Calculated properties

Sr2CeNpP4 (P2/m) by r2SCAN+rVV10 => me* (DOS) 14 m₀, effective density of states for electrons at T = 300 K 1.3e+21 cm⁻³, spacing of the two lowest conduction bands in the spin channel of the CBM 0.00 eV, mh 1.1 m₀, hole density-of-states effective mass 1.2 m₀, effective DOS Nv (T = 300 K) 3.2e+19 cm⁻³
Er2YbSe4 (Pnma) by HSE06 hybrid DFT (remark: 4f levels left out) => calculated bandgap energy 1.0 eV
I1 Ni1 O6 Ra1 (P312) by r2SCAN meta-GGA => CBM effective mass 3.00 m₀
Ge1 Mn7 N2 (P4/mmm) by r2SCAN meta-GGA => elastic stiffness constant C11 229 GPa, elastic stiffness constant C12 59.7 GPa, elastic stiffness constant C13 46.3 GPa, elastic stiffness constant C33 216 GPa, elastic stiffness constant C44 51.9 GPa, elastic stiffness constant C66 58.0 GPa
Ge3 Si3 V10 (Fmm2) by r2SCAN meta-GGA => V/N 13 Å³ per atom
Mn1 Te3 Zn2 (Cc) by r2SCAN+rVV10 => elastic stiffness constant C46 -6.4 GPa
Ba1 Co1 Nd2 O5 (Immm) by r2SCAN+U => CBM effective mass 0.89 m₀
C10H10Br2HgN6O2 (P-1) by r2SCAN+rVV10 => calculated bandgap energy 2.3 eV
Mn1 O6 Sn1 Zr1 (P4_2nm) by r2SCAN+U => spacing between the uppermost valence band and the next one of like spin 0.27 eV
Bi2 La1 Zn1 (P4/nmm) by r2SCAN+rVV10 => shortest Zn–Bi distance 2.87 angstrom, Bi–Bi nearest-neighbor distance 3.34 angstrom, shortest La–Zn distance 3.42 angstrom
Au4 Zn2 Zr3 (C2/m) by r2SCAN meta-GGA => Zr-4d N(EF) per eV per Zr atom 0.56, Au-5d N(EF) per eV per Au atom 0.058, Zn-3d N(EF) per eV per Zn atom 0.007
Ir2 La1 Ta1 Zr1 (I-4m2) by r2SCAN meta-GGA => lanthanum 5d occupation number per atom 2.2, centre of gravity of the occupied La 5d states with respect to the Fermi energy -2.27 eV, lanthanum 4f occupation number per atom 0.2, centre of gravity of the occupied La 4f states with respect to the Fermi energy -2.03 eV, zirconium 4d occupation number per atom 3.1, centre of gravity of the occupied Zr 4d states with respect to the Fermi energy -2.73 eV